DFT results

| crystal | symmetry | functional | result |
|---|---|---|---|
| La8CoCu2 | C2/m | r2SCAN | average Bader volume per La atom 32.9 Å3; average Bader volume per Co atom 24.7 Å3; average Bader volume per Cu atom 27.8 Å3 |
| Sr<sub>2</sub>Cu<sub>2</sub>S<sub>3</sub> | C2/m | r2SCAN | average Bader volume per Sr atom 18.4 Å3; average Bader volume per Cu atom 16.7 Å3; average Bader volume per S atom 28.9 Å3 |
| Ba<sub>2</sub>CeUO<sub>6</sub> | C2/m | r2SCAN+U | average Bader volume per Ba atom 24.6 Å3; average Bader volume per Ce atom 17.6 Å3; average Bader volume per U atom 15.2 Å3; average Bader volume per O atom 15.4 Å3 |
| Y<sub>4</sub>MgRh<sub>3</sub>O<sub>12</sub> | P-1 | r2SCAN | average Bader volume per Y atom 11.9 Å3; average Bader volume per Mg atom 4.3 Å3; average Bader volume per Rh atom 11.3 Å3; average Bader volume per O atom 11.8 Å3 |
| Y<sub>5</sub>Ag<sub>2</sub> | C2/c | r2SCAN | average Bader volume per Y atom 23.4 Å3; average Bader volume per Ag atom 42.3 Å3 |
| Sr<sub>3</sub>Cu<sub>8</sub>Zn<sub>3</sub> | Immm | r2SCAN | average Bader volume per Sr atom 20.1 Å3; average Bader volume per Cu atom 18.3 Å3; average Bader volume per Zn atom 18.3 Å3 |
| PbCdO<sub>3</sub> | Pnma | r2SCAN | average Bader volume per Pb atom 13.6 Å3; average Bader volume per Cd atom 14.6 Å3; average Bader volume per O atom 12.9 Å3 |
| Sr2ZnTe2F2 | P-4m2 | r2SCAN | average Bader volume per Sr atom 18.0 Å3; average Bader volume per Zn atom 16.6 Å3; average Bader volume per Te atom 43.1 Å3; average Bader volume per F atom 14.6 Å3 |
| La4B2CI5 | C2/m | r2SCAN+rVV10 | average Bader volume per La atom 23.7 Å3; average Bader volume per B atom 12.9 Å3; average Bader volume per C atom 16.7 Å3; average Bader volume per I atom 49.0 Å3 |
| Zr3NiSi3 | C2/m | r2SCAN | average Bader volume per Zr atom 14.7 Å3; average Bader volume per Ni atom 14.4 Å3; average Bader volume per Si atom 18.9 Å3 |
| Pd3Pt2Au3 | Immm | r2SCAN | average Bader volume per Pd atom 14.7 Å3; average Bader volume per Pt atom 16.5 Å3; average Bader volume per Au atom 16.7 Å3 |
| Ba<sub>2</sub>Mg<sub>15</sub>In<sub>2</sub> | R-3m | r2SCAN | average Bader volume per Ba atom 31.8 Å3; average Bader volume per Mg atom 21.7 Å3; average Bader volume per In atom 42.5 Å3 |